DFT results

Calculations on the oxygen recoil atom in ZnGaInO4 (layered, Ga/Zn ordering, b < a < c, PKA with 1 Ga and 3 In nearest neighbours, 182 atoms at 0 K, fired in the [-0.93 1 -0.13] direction, 51° from the closest bond, track passing 0.7 Å from the O atom 3.3 Å ahead) with r2SCAN molecular dynamics yield a greatest kinetic energy of any other atom (after a recoil of 11.9 eV) of 0.7 eV, a greatest kinetic energy of any other atom (after a recoil of 14.3 eV) of 0.8 eV, a greatest kinetic energy of any other atom (after a recoil of 17.2 eV) of 2.6 eV and a greatest kinetic energy of any other atom (after a recoil of 18.8 eV) of 2.7 eV. With r2SCAN molecular dynamics, we obtain for the silicon recoil atom in Si3N4 (β-Si3N4, 4-coordinated (N), 182 atoms at 0 K, PKA along hexagonal [-0.54 0.06 0.49 -1], 34° from the nearest bonded-neighbour direction, 0.3 Å impact parameter on the Si atom 3.0 Å ahead) a greatest kinetic energy of any other atom (after a recoil of 42.8 eV) of 8.3 eV, a greatest kinetic energy of any other atom (after a recoil of 51.4 eV) of 9.3 eV, a greatest kinetic energy of any other atom (after a recoil of 56.3 eV) of 9.9 eV, a greatest kinetic energy of any other atom (after a recoil of 61.6 eV) of 11.1 eV, a greatest kinetic energy of any other atom (after a recoil of 67.5 eV) of 12.8 eV and a greatest kinetic energy of any other atom (after a recoil of 74 eV) of 14.8 eV. Calculations on a recoiling Al atom in AlN in P63mc (wurtzite structure, bonded to 4 N, 192-atom cell at 0 K, kicked about 3° off [0001], 3° from pointing at a bonded neighbour, on a line that passes 0.1 Å from the N atom 1.9 Å ahead) with r2SCAN molecular dynamics yield a greatest kinetic energy of any other atom (after a recoil of 97.2 eV) of 72.5 eV and a greatest kinetic energy of any other atom (after a recoil of 106 eV) of 79.7 eV. With r2SCAN molecular dynamics, we obtain for the tellurium recoil atom in Sb2Te3 (tetradymite structure, recoil atom with 6 Sb bonds, 140-atom supercell at 0 K, r2SCAN+rVV10 equilibrium lattice, kicked along [0.09 0.91 -1 -0.23], 41° off the nearest bond, line of flight 0.9 Å from the Te atom 4.3 Å ahead) a greatest kinetic energy of any other atom (after a recoil of 6.91 eV) of 1.0 eV, a greatest kinetic energy of any other atom (after a recoil of 9.95 eV) of 1.6 eV, a greatest kinetic energy of any other atom (after a recoil of 11.9 eV) of 1.9 eV, a greatest kinetic energy of any other atom (after a recoil of 14.3 eV) of 2.2 eV, a greatest kinetic energy of any other atom (after a recoil of 15.7 eV) of 2.8 eV and a greatest kinetic energy of any other atom (after a recoil of 17.2 eV) of 3.6 eV. Calculations on the hafnium recoil atom in HfO2 (monoclinic (baddeleyite), β = 99° with a < b < c, 7-coordinated by O, N = 192, T = 0 K, recoil roughly 3° off a bond, towards that neighbour, 3° from the direction to a bonded neighbour, 112° from the c axis, 0.2 Å miss distance from the O atom 2.0 Å ahead) with r2SCAN molecular dynamics yield a greatest kinetic energy of any other atom (after a recoil of 42.8 eV) of 6.5 eV, a greatest kinetic energy of any other atom (after a recoil of 46.9 eV) of 7.3 eV and a greatest kinetic energy of any other atom (after a recoil of 51.4 eV) of 8.1 eV. With r2SCAN molecular dynamics, we obtain for a recoiling P atom in InP in F-43m (bonded to 4 In, 144-atom cell at 0 K, kicked about 3° off [110], 33° from pointing at a bonded neighbour, on a line that passes 0.2 Å from the P atom 4.2 Å ahead) (remark: may be off, as a trajectory didn't conserve energy well) a greatest kinetic energy of any other atom (after a recoil of 15.7 eV) of 2.4 eV.